Simulation summary

LaPdSi$_2$ (space group Cmcm); DFT-r2SCAN; volume 19.7 Å³/atom
ordered Sn$_{0.6}$Si$_{0.4}$ (space group R$\bar{3}$m), at 0.5 GPa; PET-MAD-S 1.6 (machine-learned potential); volume 28.5 Å³/atom
lutetium oxyfluoride (space group R$\bar{3}$m); MACE-MPA-0 (machine-learned potential); volume 12.4 Å³/atom
Li$_2$SiS$_3$ (space group Cmc2$_1$); DFT-PBEsol; volume 19.2 Å³/atom
gadolinium stannate (space group C2/m); CHGNet 0.3.0 (machine-learned potential); volume 17.0 Å³/atom
Sc4GaN5 (space group I4/m); MACE-MPA-0 (machine-learned potential); volume 11.1 Å³/atom
Nb$_4$Zn$_3$ (space group P6/mmm); PET-OMat-S (machine-learned potential); volume 16.5 Å³/atom
Ga$_2$AlAs$_2$P (space group P3m1); M06-SX; volume 21.7 Å³/atom